Relaxed structures from a DFT study of Sb on Ir's site at the 1/2⟨110⟩ 60° dislocation in Ir (Fm-3m)

They can include metastable forms and reference structures, such as a clean host or a free molecule. Learned potentials proposed many of the starting structures, and made any amorphous part.

The defect in the dipole's cell (Ir629Sb), relaxed in PBEsol with the first 420 atoms held:
630
Lattice="41.2196 0 -0.6772 1.2199 26.5685 0.7014 0 0 8.1259" pbc="T T T"
Ir 29.19 1.041 -0.292
Ir 24.336 1.26 -0.314
Ir 30.854 3.17 -0.224
Ir 26.027 3.374 -0.24
Ir 32.51 5.323 -0.163
Ir 27.737 5.492 -0.171
Ir 22.82 5.698 -0.175
Ir 37.247 5.254 -0.142
Ir 34.148 7.5 -0.118
Ir 38.822 7.468 -0.115
Ir 29.502 7.641 -0.119
Ir 24.94 7.872 -0.109
Ir 20.484 8.04 -0.073
Ir 35.735 9.694 -0.085
Ir 40.367 9.702 -0.11
Ir 31.114 9.81 -0.072
Ir 26.536 10.019 -0.053
Ir 16.011 7.983 0.024
Ir 21.998 10.23 -0.01
Ir 32.693 11.983 -0.032
Ir 28.119 12.183 -0.007
Ir 23.564 12.403 0.025
Ir 34.266 14.157 0.003
Ir 29.71 14.351 0.036
Ir 17.475 10.246 0.074
Ir 19.005 12.484 0.07
Ir 25.146 14.57 0.064
Ir 15.953 14.682 0.139
Ir 20.551 14.695 0.09
Ir 31.289 16.51 0.081
Ir 26.728 16.74 0.107
Ir 22.118 16.889 0.12
Ir 12.946 10.178 0.213
Ir 14.444 12.432 0.158
Ir 11.351 14.57 0.23
Ir 28.342 18.902 0.157
Ir 23.715 19.074 0.159
Ir 30.177 21.048 0.21
Ir 25.382 21.24 0.206
Ir 11.497 7.925 0.259
Ir 9.859 12.287 0.304
Ir 31.897 23.159 0.285
Ir 27.056 23.379 0.269
Ir 28.732 25.497 0.338
Ir 23.893 25.694 0.313
Ir 8.376 9.992 0.387
Ir 2.274 7.549 0.544
Ir 6.922 7.704 0.468
Ir 3.773 9.811 0.503
Ir 0.762 5.301 0.563
Ir 5.506 5.436 0.586
Ir 8.803 3.365 0.669
Ir 10.305 5.602 0.677
Ir 12.145 1.304 0.775
Ir 17.028 1.386 0.948
Ir 13.699 3.519 0.879
Ir 21.9 1.357 1.022
Ir 18.641 3.585 1.041
Ir 31.609 0.943 1.074
Ir 26.766 1.15 1.052
Ir 33.252 3.097 1.143
Ir 28.447 3.265 1.122
Ir 23.597 3.489 1.104
Ir 15.245 5.711 1.092
Ir 34.88 5.274 1.2
Ir 39.614 5.263 1.228
Ir 30.131 5.398 1.186
Ir 25.317 5.599 1.183
Ir 20.22 5.746 1.175
Ir 36.484 7.469 1.239
Ir 41.159 7.496 1.235
Ir 31.819 7.558 1.235
Ir 27.206 7.746 1.238
Ir 18.258 8.008 1.315
Ir 22.705 7.995 1.259
Ir 33.421 9.737 1.276
Ir 38.051 9.682 1.26
Ir 28.818 9.905 1.289
Ir 24.265 10.141 1.319
Ir 34.992 11.925 1.309
Ir 30.401 12.073 1.334
Ir 19.733 10.259 1.379
Ir 25.842 12.299 1.363
Ir 21.284 12.469 1.398
Ir 31.987 14.239 1.375
Ir 27.432 14.466 1.405
Ir 22.851 14.649 1.43
Ir 13.752 7.978 1.495
Ir 15.216 10.219 1.49
Ir 16.726 12.467 1.462
Ir 13.652 14.636 1.533
Ir 18.251 14.704 1.465
Ir 29.015 16.632 1.451
Ir 24.428 16.827 1.468
Ir 15.171 16.891 1.512
Ir 19.802 16.921 1.481
Ir 30.62 18.785 1.506
Ir 26.037 19 1.513
Ir 16.707 19.131 1.51
Ir 21.382 19.122 1.511
Ir 13.537 21.285 1.504
Ir 18.272 21.353 1.531
Ir 15.081 23.522 1.514
Ir 11.82 25.629 1.454
Ir 12.154 12.372 1.579
Ir 27.77 21.151 1.564
Ir 23.007 21.306 1.554
Ir 29.471 23.274 1.63
Ir 24.653 23.467 1.613
Ir 19.867 23.557 1.579
Ir 16.652 25.742 1.564
Ir 21.483 25.749 1.647
Ir 9.222 7.81 1.74
Ir 10.664 10.097 1.656
Ir 31.159 25.386 1.703
Ir 26.309 25.604 1.682
Ir 6.079 9.893 1.807
Ir 3.131 5.362 1.928
Ir 4.603 7.618 1.871
Ir 1.461 9.747 1.895
Ir 7.892 5.521 1.958
Ir 9.719 1.218 2.072
Ir 11.224 3.461 2.081
Ir 14.583 1.353 2.225
Ir 19.468 1.397 2.347
Ir 16.165 3.555 2.34
Ir 12.782 5.647 2.277
Ir 29.19 1.041 2.416
Ir 24.336 1.26 2.395
Ir 21.138 3.581 2.435
Ir 30.854 3.17 2.485
Ir 26.027 3.374 2.469
Ir 32.51 5.323 2.546
Ir 27.737 5.492 2.538
Ir 17.706 5.741 2.507
Ir 22.82 5.698 2.534
Ir 37.247 5.254 2.567
Ir 34.148 7.5 2.59
Ir 38.822 7.468 2.594
Ir 29.502 7.641 2.589
Ir 24.94 7.872 2.6
Ir 20.484 8.04 2.636
Ir 35.735 9.694 2.624
Ir 40.367 9.702 2.598
Ir 31.114 9.81 2.636
Ir 16.011 7.983 2.732
Ir 26.536 10.019 2.656
Ir 21.998 10.23 2.698
Ir 32.693 11.983 2.677
Ir 28.119 12.183 2.702
Ir 23.564 12.403 2.733
Ir 34.266 14.157 2.712
Ir 29.71 14.351 2.745
Ir 17.475 10.246 2.783
Ir 19.005 12.484 2.778
Ir 25.146 14.57 2.772
Ir 15.953 14.682 2.848
Ir 20.551 14.695 2.799
Ir 31.289 16.51 2.79
Ir 26.728 16.74 2.816
Ir 17.486 16.921 2.847
Ir 22.118 16.889 2.828
Ir 12.688 23.464 2.837
Ir 12.946 10.178 2.922
Ir 14.444 12.432 2.867
Ir 11.351 14.57 2.938
Ir 12.857 16.839 2.896
Ir 28.342 18.902 2.866
Ir 14.371 19.093 2.871
Ir 19.045 19.142 2.863
Ir 23.715 19.074 2.867
Ir 30.177 21.048 2.919
Ir 25.382 21.24 2.915
Ir 15.905 21.333 2.87
Ir 20.639 21.343 2.898
Ir 17.475 23.554 2.904
Ir 14.233 25.7 2.857
Ir 11.497 7.925 2.968
Ir 9.859 12.287 3.013
Ir 31.897 23.159 2.993
Ir 27.056 23.379 2.977
Ir 22.258 23.529 2.953
Ir 28.732 25.497 3.046
Ir 23.893 25.694 3.022
Ir 19.07 25.762 2.969
Ir 8.376 9.992 3.096
Ir 6.922 7.704 3.177
Ir 3.773 9.811 3.212
Ir 0.762 5.301 3.272
Ir 5.506 5.436 3.295
Ir 2.274 7.549 3.253
Ir 8.803 3.365 3.377
Ir 10.305 5.602 3.386
Ir 12.145 1.304 3.484
Ir 13.699 3.519 3.587
Ir 17.028 1.386 3.657
Ir 21.9 1.357 3.731
Ir 18.641 3.585 3.749
Ir 31.609 0.943 3.783
Ir 26.766 1.15 3.761
Ir 28.447 3.265 3.831
Ir 23.597 3.489 3.813
Ir 15.245 5.711 3.801
Ir 33.252 3.097 3.852
Ir 34.88 5.274 3.908
Ir 39.614 5.263 3.937
Ir 30.131 5.398 3.894
Ir 25.317 5.599 3.892
Ir 20.22 5.746 3.883
Ir 36.484 7.469 3.947
Ir 41.159 7.496 3.944
Ir 31.819 7.558 3.943
Ir 27.206 7.746 3.947
Ir 18.258 8.008 4.023
Ir 22.705 7.995 3.968
Ir 33.421 9.737 3.985
Ir 38.051 9.682 3.968
Ir 28.818 9.905 3.998
Ir 24.265 10.141 4.028
Ir 34.992 11.925 4.018
Ir 30.401 12.073 4.043
Ir 19.733 10.259 4.088
Ir 25.842 12.299 4.071
Ir 21.284 12.469 4.106
Ir 31.987 14.239 4.084
Ir 27.432 14.466 4.114
Ir 22.851 14.649 4.139
Ir 13.752 7.978 4.203
Ir 15.216 10.219 4.199
Ir 16.726 12.467 4.17
Ir 13.652 14.636 4.241
Ir 18.251 14.704 4.174
Ir 29.015 16.632 4.16
Ir 24.428 16.827 4.177
Ir 15.171 16.891 4.221
Ir 19.802 16.921 4.19
Ir 30.62 18.785 4.215
Ir 26.037 19 4.222
Ir 16.707 19.132 4.218
Ir 21.382 19.122 4.219
Ir 13.537 21.285 4.213
Ir 18.272 21.353 4.239
Ir 15.081 23.522 4.222
Ir 11.82 25.629 4.163
Ir 12.154 12.372 4.288
Ir 27.77 21.151 4.273
Ir 23.007 21.306 4.263
Ir 29.471 23.274 4.339
Ir 24.653 23.467 4.322
Ir 19.867 23.557 4.287
Ir 16.652 25.742 4.273
Ir 9.222 7.81 4.449
Ir 10.664 10.097 4.365
Ir 31.159 25.386 4.411
Ir 26.309 25.604 4.39
Ir 21.483 25.749 4.355
Ir 6.079 9.893 4.516
Ir 3.131 5.362 4.637
Ir 4.603 7.618 4.579
Ir 1.461 9.747 4.604
Ir 7.892 5.521 4.667
Ir 9.719 1.218 4.78
Ir 11.224 3.461 4.79
Ir 14.583 1.353 4.933
Ir 16.165 3.555 5.048
Ir 12.782 5.647 4.985
Ir 29.19 1.041 5.125
Ir 24.336 1.26 5.103
Ir 19.468 1.397 5.056
Ir 21.138 3.581 5.144
Ir 30.854 3.17 5.194
Ir 26.027 3.374 5.178
Ir 27.737 5.492 5.246
Ir 17.706 5.741 5.216
Ir 22.82 5.698 5.243
Ir 32.51 5.323 5.254
Ir 37.247 5.254 5.275
Ir 34.148 7.5 5.299
Ir 38.822 7.468 5.302
Ir 29.502 7.641 5.298
Ir 24.94 7.872 5.308
Ir 20.484 8.04 5.344
Ir 35.735 9.694 5.333
Ir 40.367 9.702 5.307
Ir 31.114 9.81 5.345
Ir 16.011 7.983 5.441
Ir 26.536 10.019 5.365
Ir 21.998 10.23 5.407
Ir 32.693 11.983 5.385
Ir 28.119 12.183 5.411
Ir 23.564 12.403 5.442
Ir 34.266 14.157 5.42
Ir 17.475 10.246 5.492
Ir 19.005 12.484 5.487
Ir 29.71 14.351 5.454
Ir 25.146 14.57 5.481
Ir 20.551 14.695 5.508
Ir 31.289 16.51 5.499
Ir 26.728 16.74 5.525
Ir 22.118 16.889 5.537
Ir 12.688 23.464 5.546
Ir 12.946 10.178 5.63
Ir 14.444 12.432 5.576
Ir 11.351 14.57 5.647
Ir 15.953 14.682 5.556
Ir 12.857 16.839 5.605
Ir 17.486 16.921 5.556
Ir 28.342 18.902 5.574
Ir 14.371 19.093 5.58
Ir 19.045 19.142 5.572
Ir 23.715 19.074 5.576
Ir 30.177 21.048 5.628
Ir 25.382 21.24 5.623
Ir 15.905 21.333 5.579
Ir 20.639 21.343 5.607
Ir 17.475 23.554 5.613
Ir 14.233 25.7 5.565
Ir 11.497 7.925 5.676
Ir 9.859 12.287 5.722
Ir 31.897 23.159 5.702
Ir 27.056 23.379 5.686
Ir 22.258 23.529 5.662
Ir 23.893 25.694 5.73
Ir 19.07 25.762 5.678
Ir 8.376 9.992 5.804
Ir 28.732 25.497 5.755
Ir 6.922 7.704 5.885
Ir 3.773 9.811 5.921
Ir 0.762 5.301 5.981
Ir 5.506 5.436 6.003
Ir 2.274 7.549 5.961
Ir 8.803 3.365 6.086
Ir 10.305 5.602 6.094
Ir 12.145 1.304 6.192
Ir 13.699 3.519 6.296
Ir 17.028 1.386 6.366
Ir 21.9 1.357 6.439
Ir 31.609 0.943 6.492
Ir 26.766 1.15 6.47
Ir 28.447 3.265 6.539
Ir 23.597 3.489 6.521
Ir 18.641 3.585 6.458
Ir 15.245 5.711 6.509
Ir 33.252 3.097 6.561
Ir 34.88 5.274 6.617
Ir 39.614 5.263 6.645
Ir 30.131 5.398 6.603
Ir 25.317 5.599 6.6
Ir 20.22 5.746 6.592
Ir 36.484 7.469 6.656
Ir 41.159 7.496 6.652
Ir 31.819 7.558 6.652
Ir 27.206 7.746 6.655
Ir 18.258 8.008 6.732
Ir 22.705 7.995 6.677
Ir 33.421 9.737 6.694
Ir 38.051 9.682 6.677
Ir 28.818 9.905 6.707
Ir 24.265 10.141 6.737
Ir 34.992 11.925 6.726
Ir 19.733 10.259 6.796
Ir 30.401 12.073 6.752
Ir 25.842 12.299 6.78
Ir 21.284 12.469 6.815
Ir 31.987 14.239 6.792
Ir 27.432 14.466 6.823
Ir 22.851 14.649 6.848
Ir 13.752 7.978 6.912
Ir 15.216 10.219 6.908
Ir 16.726 12.467 6.879
Ir 18.251 14.704 6.882
Ir 29.015 16.632 6.869
Ir 24.428 16.827 6.886
Ir 15.171 16.891 6.929
Ir 19.802 16.921 6.899
Ir 30.62 18.785 6.923
Ir 26.037 19 6.931
Ir 16.707 19.132 6.927
Ir 21.382 19.122 6.928
Ir 13.537 21.285 6.922
Ir 18.272 21.353 6.948
Ir 15.081 23.522 6.931
Ir 11.82 25.629 6.871
Ir 12.154 12.372 6.997
Ir 13.652 14.636 6.95
Ir 27.77 21.151 6.981
Ir 23.007 21.306 6.971
Ir 29.471 23.274 7.048
Ir 24.653 23.467 7.03
Ir 19.867 23.557 6.996
Ir 16.652 25.742 6.982
Ir 10.664 10.097 7.074
Ir 31.159 25.386 7.12
Ir 26.309 25.604 7.099
Ir 21.483 25.749 7.064
Ir 9.222 7.81 7.158
Ir 6.079 9.893 7.224
Ir 3.131 5.362 7.346
Ir 4.603 7.618 7.288
Ir 1.461 9.747 7.313
Ir 7.892 5.521 7.376
Ir 9.719 1.218 7.489
Ir 11.224 3.461 7.498
Ir 14.583 1.353 7.642
Ir 12.782 5.647 7.694
Ir 19.468 1.397 7.765
Ir 16.165 3.555 7.757
Ir 21.138 3.581 7.852
Ir 17.706 5.741 7.925
Ir 12.857 16.839 8.313
Ir 17.486 16.921 8.265
Ir 14.371 19.093 8.289
Ir 19.045 19.142 8.28
Ir 15.905 21.333 8.287
Ir 20.639 21.343 8.316
Ir 12.688 23.464 8.254
Ir 17.475 23.554 8.321
Ir 14.233 25.7 8.274
Ir 22.258 23.529 8.371
Ir 19.07 25.762 8.387
Ir 34.013 0.881 -0.267
Ir 38.834 0.861 -0.214
Ir 35.64 3.063 -0.199
Ir 40.43 3.061 -0.127
Ir 37.293 11.902 -0.064
Ir 38.83 14.133 -0.057
Ir 40.35 16.374 -0.083
Ir 41.805 18.687 -0.056
Ir 35.824 16.349 0.026
Ir 37.313 18.571 0.082
Ir 32.866 18.652 0.137
Ir 35.165 20.876 0.204
Ir 40.079 20.877 0.204
Ir 36.785 23.027 0.318
Ir 5.271 12.088 0.446
Ir 6.763 14.382 0.361
Ir 3.671 16.458 0.445
Ir 41.632 23.106 0.395
Ir 38.435 25.225 0.399
Ir 33.583 25.288 0.36
Ir 2.175 14.21 0.51
Ir 2.454 0.937 0.622
Ir 3.992 3.187 0.614
Ir 0.672 11.95 0.551
Ir 7.293 1.125 0.685
Ir 36.42 0.858 1.105
Ir 38.033 3.052 1.18
Ir 41.107 14.154 1.25
Ir 39.591 11.911 1.264
Ir 36.547 14.121 1.332
Ir 38.087 16.349 1.334
Ir 2.125 25.234 1.31
Ir 33.557 16.403 1.412
Ir 39.55 18.599 1.387
Ir 5.507 23.208 1.439
Ir 6.999 25.456 1.404
Ir 35.09 18.572 1.47
Ir 12.04 19.034 1.536
Ir 8.818 21.142 1.511
Ir 10.299 23.39 1.47
Ir 9.056 14.483 1.647
Ir 10.549 16.768 1.584
Ir 7.406 18.868 1.624
Ir 4.096 20.941 1.555
Ir 32.622 20.939 1.565
Ir 37.675 20.861 1.57
Ir 7.566 12.185 1.733
Ir 5.957 16.578 1.707
Ir 39.246 23.045 1.702
Ir 34.321 23.062 1.651
Ir 36.008 25.231 1.731
Ir 4.471 14.284 1.791
Ir 2.843 18.639 1.823
Ir 40.867 25.257 1.806
Ir 0.049 0.865 1.919
Ir 1.598 3.112 1.941
Ir 2.973 12.008 1.858
Ir 1.391 16.406 1.878
Ir 4.868 1.026 2.01
Ir 6.396 3.272 1.995
Ir 1.403 20.94 2.267
Ir 34.013 0.881 2.442
Ir 38.841 0.85 2.496
Ir 35.639 3.061 2.51
Ir 40.428 3.061 2.582
Ir 37.293 11.902 2.644
Ir 40.35 16.371 2.628
Ir 41.813 18.656 2.641
Ir 38.827 14.129 2.651
Ir 35.824 16.348 2.734
Ir 4.553 25.34 2.725
Ir 37.314 18.561 2.787
Ir 32.866 18.65 2.846
Ir 3.075 23.053 2.764
Ir 7.903 23.307 2.807
Ir 9.412 25.548 2.784
Ir 9.72 18.959 2.923
Ir 35.195 20.883 2.915
Ir 40.17 20.876 2.905
Ir 6.46 21.052 2.889
Ir 11.182 21.22 2.863
Ir 8.248 16.679 2.993
Ir 36.792 23.038 3.028
Ir 6.764 14.378 3.069
Ir 3.672 16.471 3.148
Ir 5.101 18.773 3.053
Ir 41.711 23.068 3.076
Ir 38.431 25.229 3.107
Ir 33.582 25.289 3.067
Ir 5.272 12.085 3.154
Ir 2.175 14.212 3.22
Ir 2.456 0.934 3.329
Ir 3.992 3.186 3.322
Ir 0.672 11.949 3.259
Ir 7.291 1.123 3.393
Ir 36.42 0.858 3.815
Ir 38.03 3.054 3.885
Ir 39.591 11.911 3.972
Ir 36.547 14.121 4.041
Ir 41.106 14.152 3.958
Ir 38.087 16.346 4.043
Ir 2.127 25.234 4.02
Ir 33.558 16.403 4.121
Ir 39.546 18.612 4.087
Ir 5.495 23.206 4.149
Ir 6.995 25.455 4.111
Ir 35.09 18.573 4.177
Ir 12.04 19.034 4.245
Ir 4.066 20.941 4.246
Ir 8.815 21.143 4.218
Ir 10.305 23.39 4.179
Ir 10.549 16.767 4.293
Ir 7.407 18.867 4.329
Ir 32.619 20.938 4.268
Ir 37.667 20.859 4.257
Ir 7.566 12.185 4.443
Ir 9.056 14.482 4.355
Ir 5.96 16.576 4.412
Ir 39.244 23.045 4.394
Ir 34.316 23.063 4.357
Ir 36.008 25.229 4.442
Ir 4.472 14.285 4.497
Ir 2.839 18.644 4.54
Ir 40.866 25.247 4.5
Ir 0.048 0.864 4.627
Ir 1.599 3.112 4.65
Ir 2.972 12.012 4.566
Ir 1.388 16.403 4.588
Ir 4.867 1.026 4.717
Ir 6.395 3.272 4.702
Ir 1.383 20.907 4.951
Ir 34.013 0.881 5.15
Ir 38.832 0.863 5.204
Ir 35.64 3.062 5.219
Ir 40.431 3.059 5.29
Ir 40.343 16.367 5.341
Ir 41.8 18.608 5.326
Ir 37.292 11.9 5.352
Ir 38.825 14.125 5.361
Ir 35.824 16.35 5.443
Ir 4.551 25.338 5.434
Ir 37.313 18.567 5.497
Ir 3.05 23.059 5.456
Ir 7.903 23.308 5.513
Ir 9.411 25.547 5.491
Ir 32.866 18.652 5.555
Ir 9.718 18.958 5.632
Ir 35.162 20.878 5.628
Ir 40.088 20.867 5.604
Ir 6.463 21.054 5.58
Ir 11.179 21.219 5.571
Ir 8.248 16.679 5.701
Ir 36.785 23.025 5.737
Ir 6.764 14.381 5.778
Ir 3.677 16.456 5.845
Ir 5.108 18.766 5.756
Ir 41.681 23.081 5.8
Ir 38.432 25.225 5.815
Ir 33.582 25.289 5.776
Ir 5.271 12.088 5.862
Ir 2.174 14.208 5.93
Ir 2.454 0.936 6.037
Ir 3.993 3.187 6.031
Ir 0.672 11.949 5.968
Ir 7.295 1.125 6.102
Ir 36.42 0.854 6.523
Ir 38.033 3.05 6.596
Ir 39.591 11.909 6.681
Ir 36.547 14.121 6.749
Ir 41.106 14.151 6.667
Ir 2.131 25.24 6.728
Ir 38.085 16.348 6.752
Ir 33.558 16.403 6.83
Ir 39.555 18.603 6.8
Ir 7.002 25.458 6.817
Ir 35.092 18.571 6.886
Ir 8.814 21.142 6.925
Ir 5.499 23.21 6.852
Ir 10.3 23.39 6.887
Ir 10.549 16.767 7.002
Ir 7.407 18.866 7.038
Ir 12.04 19.034 6.954
Ir 4.152 20.92 6.97
Ir 32.63 20.941 6.98
Ir 37.706 20.858 6.973
Ir 9.056 14.483 7.064
Ir 5.958 16.575 7.124
Ir 39.268 23.049 7.107
Ir 34.326 23.064 7.066
Ir 36.007 25.231 7.149
Ir 7.566 12.186 7.151
Ir 4.472 14.283 7.206
Ir 2.873 18.592 7.225
Ir 40.877 25.248 7.206
Ir 0.043 0.865 7.336
Ir 2.972 12.01 7.276
Ir 1.388 16.409 7.298
Ir 4.868 1.025 7.426
Ir 1.599 3.112 7.358
Ir 6.395 3.272 7.412
Sb 1.539 20.95 7.676
Ir 4.583 25.362 8.139
Ir 3.128 23.111 8.194
Ir 7.903 23.305 8.224
Ir 9.412 25.548 8.201
Ir 9.717 18.959 8.341
Ir 6.47 21.049 8.309
Ir 11.179 21.22 8.28
Ir 8.247 16.679 8.411
Ir 5.106 18.774 8.473
